DFT results

compound, space group, system, lab value, functional, remark, average electron effective mass [m_e]
AuBiCl4, C2/m, -, -, PBE+D3(BJ), -, 0.72
Rb3Na2Br5, "I4/mmm, No. 139", at 8 GPa, -, DFT (PBE), -, 0.33
HgTiO3, R-3c, -1% uniaxial strain along [1-100], -, DFT (PBE), -, 0.42
SrSnO3, "Imma, No. 74", -, -, AM05, -, 0.35
ScIn2GaO6, "R3, No. 146", -, -, r2SCAN meta-GGA, -, 0.29
21R-SiC, R3m, -0.8% biaxial strain in the (0001) plane, "unstrained SiC (α, wurtzite, P63mc): electron mass = 0.6 m_e", vdW-DF-C09, -, 0.51
Mg2SnSiAs4, C2, -, -, DFT (PBE), -, 0.08
Ga3B3N5As, Cm, +2.4% uniaxial strain along [100], -, DFT (PBE), doubtful: the gap is so narrow that the bands may be inverted, 0.34
Sr2ZnN2, I4/mmm, "+2% biaxial strain in the (100) plane, other dimensions held", -, GLLB-SC, -, 0.40
BaSrW2O8, "I-4, No. 82", -, -, DFT-LDA, doubtful, 1.88
LiGaIr4O8, "F-43m, No. 216", -, -, DFT (PBE), doubtful: the gap is so narrow that the bands may be inverted, 0.30
SnSi9, I-4, on the lattice of GeSi9, -, DFT-LDA, doubtful, 0.25
PtNi2TeO6, R3, -, -, DFT (PBE), -, 2.48
In2GaAl3Sb3As3, "Cm, No. 8", -, -, r2SCAN meta-GGA, doubtful: the gap is so narrow that the bands may be inverted, 0.07
InGa3Al2N6, "Cm, No. 8", -0.5% biaxial strain in the (001) plane, -, DFT (PBE), -, 0.19
BAl3N2P2, "Pm, No. 6", -, -, DFT-LDA, -, 0.36
YB3O6, "Ibam, No. 72", -2.4% biaxial strain in the (100) plane, -, r2SCAN meta-GGA, -, 0.89
ScAlN2, C2/m, -, -, DFT (PBE), -, 0.37
Mg3P2, P-3m1, -, -, DFT (PBEsol), -, 0.33
BP, "P-6m2, No. 187", "+2% biaxial strain in the (0001) plane, other dimensions held", "unstrained BP (zincblende, F-43m): electron mass = 0.67 m_e (300 K)", r2SCAN meta-GGA, -, 0.34
Al2PAs, "R3m, No. 160", -, -, DFT-LDA, -, 0.31
ScGaSi2O7, C2, -, -, DFT-LDA, -, 0.65
NaBr, "Cmcm, No. 63", -, -, r2SCAN meta-GGA, -, 0.35
Na3BN2, P21/c, -, -, AM05, -, 0.46
La4HfTi3O14, "R-3m, No. 166", -1.2% biaxial strain in the (0001) plane, -, DFT (PBE), doubtful, 1.17
InScN2, "P3m1, No. 156", on the lattice of InAlN2, -, LAK, -, 0.30
Ge3SiO8, "R-3, No. 148", +2.4% biaxial strain in the (0001) plane, -, DFT (PBEsol), -, 0.17
GaAl4P5, "Imm2, No. 44", -, -, LAK, doubtful, 0.36
CdZnPt2F12, P-1, -, -, PBE+rVV10L, doubtful, 2.16
Sn2GeSiO8, "C2, No. 5", -, -, DFT (PBE), -, 0.52
CaAl2S4, "Fd-3m, No. 227", -, -, WC, -, 0.51
PbSrTi2O6, "P4mm, No. 99", -, -, DFT (PBE), doubtful, 0.71